With PET-MAD-S 1.6 (machine-learned potential), we obtain for TaW3Mo8 (space group Immm) (remark: without LO-TO splitting) a highest zone-center phonon frequency of 235 cm⁻¹.
Calculations on Sc2WBiO8 (space group Cmmm) with MACE-MPA-0 (machine-learned potential) (remark: without LO-TO splitting) yield a highest zone-center phonon frequency of 759 cm⁻¹.
With DFT-PBEsol, we obtain for HfTiInN (space group P-3m1) (remark: without LO-TO splitting) a highest zone-center phonon frequency of 571 cm⁻¹.
With DFT-PBEsol, we obtain for Zr3Nb2N5 (space group C2/m) (remark: without LO-TO splitting) a highest zone-center phonon frequency of 563 cm⁻¹.
Calculations on NiAuIn4 (space group P4/mmm) with PET-OMat-S (machine-learned potential) (remark: without LO-TO splitting) yield a highest zone-center phonon frequency of 169 cm⁻¹.
With MACE-MPA-0+D3(BJ) (machine-learned potential), we obtain for ZrTeS4 (space group P2/m) (remark: without LO-TO splitting) a highest zone-center phonon frequency of 306 cm⁻¹.
With MACE-MPA-0 (machine-learned potential), we obtain for La2Ir2Ni (space group Immm) (remark: without LO-TO splitting) a highest zone-center phonon frequency of 214 cm⁻¹.
Calculations on HfCoSi3 (space group Cmmm) with DFT-PBEsol (remark: without LO-TO splitting) yield a highest zone-center phonon frequency of 531 cm⁻¹.
Calculations on AuSn2Sb (space group R-3m) with DFT-PBEsol (remark: without LO-TO splitting) yield a highest zone-center phonon frequency of 121 cm⁻¹.
With DFT-PBEsol, we obtain for CaTi2Ir2 (space group I4/mmm) (remark: without LO-TO splitting) a highest zone-center phonon frequency of 301 cm⁻¹.
Calculations on Y2Ge3 (space group Immm) with DFT-PBEsol (remark: without LO-TO splitting) yield a highest zone-center phonon frequency of 240 cm⁻¹.
With PET-MAD-S 1.6 (machine-learned potential), we obtain for GaBiTe2 (space group R-3m) (remark: without LO-TO splitting) a highest zone-center phonon frequency of 116 cm⁻¹.
Calculations on NbAu2 (space group I4/mmm) with PET-OMat-S (machine-learned potential) (remark: without LO-TO splitting) yield a highest zone-center phonon frequency of 193 cm⁻¹.
With PET-OMAD-S (machine-learned potential), we obtain for BaMg5Au2 (space group Immm) (remark: without LO-TO splitting) a highest zone-center phonon frequency of 286 cm⁻¹.
Calculations on NbW2Mo4 (space group Fmmm) with DFT-PBEsol (remark: without LO-TO splitting) yield a highest zone-center phonon frequency of 257 cm⁻¹.
Calculations on SrLaAsS (space group R3m) with MACE-MPA-0+D3(BJ) (machine-learned potential) (remark: without LO-TO splitting) yield a highest zone-center phonon frequency of 212 cm⁻¹.
With DFT-PBEsol, we obtain for Na2CrO4 (space group I-42m) (remark: without LO-TO splitting) a highest zone-center phonon frequency of 912 cm⁻¹.
With PET-OMat-S (machine-learned potential), we obtain for CrPd2Au6 (space group C2/m) (remark: not the ground state; without LO-TO splitting) a highest zone-center phonon frequency of 188 cm⁻¹.
Calculations on Mg2GaAl2 (space group P2/m) with DFT-PBEsol (remark: without LO-TO splitting) yield a highest zone-center phonon frequency of 331 cm⁻¹.
Calculations on CoAlF6 (space group R-3) with DFT-PBEsol (remark: without LO-TO splitting) yield a highest zone-center phonon frequency of 641 cm⁻¹.
Calculations on HfTi2VO8 (space group Immm) with SevenNet-l3i5 (machine-learned potential) (remark: without LO-TO splitting) yield a highest zone-center phonon frequency of 772 cm⁻¹.
Calculations on ordered Sc0.5In0.5N (space group P3m1) with DFT-PBEsol (remark: without LO-TO splitting) yield a highest zone-center phonon frequency of 619 cm⁻¹.
With DFT-PBEsol, we obtain for Cd3Hg2S4Te (space group Imm2) (remark: without LO-TO splitting) a highest zone-center phonon frequency of 268 cm⁻¹.
Calculations on TiNb2Mo3 (space group P4/mmm) with PET-OMat-S (machine-learned potential) (remark: without LO-TO splitting) yield a highest zone-center phonon frequency of 260 cm⁻¹.
With DFT-PBEsol, we obtain for Au2SeCl2 (space group P-1) (remark: without LO-TO splitting) a highest zone-center phonon frequency of 289 cm⁻¹.
Calculations on Ba2IrNiZn6 (space group R-3m) with MACE-MPA-0 (machine-learned potential) (remark: without LO-TO splitting) yield a highest zone-center phonon frequency of 256 cm⁻¹.
Calculations on Zr2S3Se (space group C2/m) with rVV10 (remark: without LO-TO splitting) yield a highest zone-center phonon frequency of 311 cm⁻¹.
Calculations on Ca6AuSb2 (space group P-62m) with DFT-PBEsol (remark: without LO-TO splitting) yield a highest zone-center phonon frequency of 229 cm⁻¹.
With EAM (force field), we obtain for AgCu6 (space group Immm) (remark: without LO-TO splitting) a highest zone-center phonon frequency of 253 cm⁻¹.
With DFT-PBEsol, we obtain for CsAlTe2 (space group C2/c) (remark: without LO-TO splitting) a highest zone-center phonon frequency of 353 cm⁻¹.
Calculations on V5Cr (space group P6_3/mmc) with SevenNet-0 (machine-learned potential) (remark: without LO-TO splitting) yield a highest zone-center phonon frequency of 356 cm⁻¹.
Calculations on LaRhSi2 (space group Cmcm) with DFT-PBEsol (remark: without LO-TO splitting) yield a highest zone-center phonon frequency of 370 cm⁻¹.